{"compound": "monoclinic HfO2", "space_group": "P21/c", "system": "interstitial N next to interstitial N, charge -2, on the O site with 3 Hf at 2.04 to 2.14 Å", "method": "DFT-r2SCAN", "remark": "such values missed their lab check", "initial-state O 1s binding-energy shift from the perfect crystal (one atom 1.5 Å from the defect's centre) [eV]": -1.08, "initial-state O 1s binding-energy shift from the perfect crystal (one atom 2.6 Å from the defect's centre) [eV]": -0.40, "initial-state O 1s binding-energy shift from the perfect crystal (one atom 2.7 Å from the defect's centre) [eV]": -0.40, "initial-state O 1s binding-energy shift from the perfect crystal (one atom 2.8 Å from the defect's centre) [eV]": -0.60, "initial-state O 1s binding-energy shift from the perfect crystal (one atom 3.0 Å from the defect's centre, the lower in value of 2 sorts there) [eV]": -0.62, "initial-state O 1s binding-energy shift from the perfect crystal (one atom 3.0 Å from the defect's centre, the higher in value of 2 sorts there) [eV]": -0.47}
{"compound": "α-quartz SiO2", "system": "(Ge(Si)–K(i)) defect complex, net charge +1 e", "method": "DFT-r2SCAN", "remark": "such values missed their lab check", "initial-state O 1s binding-energy shift from the perfect crystal (one atom 1.6 Å from the defect's centre) [eV]": 1.32, "initial-state O 1s binding-energy shift from the perfect crystal (one atom 1.8 Å from the defect's centre) [eV]": 1.20, "initial-state O 1s binding-energy shift from the perfect crystal (one atom 2.1 Å from the defect's centre) [eV]": 1.16, "initial-state Si 2p binding-energy shift from the perfect crystal (one atom 2.7 Å from the defect's centre) [eV]": 1.09, "initial-state O 1s binding-energy shift from the perfect crystal (one atom 3.1 Å from the defect's centre) [eV]": 1.12, "initial-state O 1s binding-energy shift from the perfect crystal (mean over 2 atoms 3.2 Å from the defect's centre, the lower in value of 2 sorts there) [eV]": 1.11}